Simulation summary

B3LYP-D4/C-PCM run on first transition state in the aqueous cleavage of the Sn-O bond of Sn(OH)3-OGa(OH)2(H2O) (a cluster model of an oxide of In, Ga, Zn or Sn, such as IGZO or ITO) by HF with H3O⁺, 3 further explicit waters, etchant at 1 mol/L, its parts already together, a path on which the metal first binds the new group; at this point: Sn-F forms finished: magnitude of the imaginary vibrational frequency = 75 cm⁻¹, attack angle relative to the bond to the leaving group = 71 degrees